{"compound": "gaseous CHBr", "system": "name: bromomethylene", "method": "ωB97M-V//ωB97X-D3(BJ)", "remark": "a ground state's spin is unsure", "IP_vert [eV]": 9.59, "adiabatic ionization energy (AIE) [eV]": 8.99}